Formula & Symmetry & Theory & N(E) within ~0.2 eV of E_F [states/eV per atom] \\
\hline
AlBAs2 & P-3m1 & vdW-DF & 0.391 \\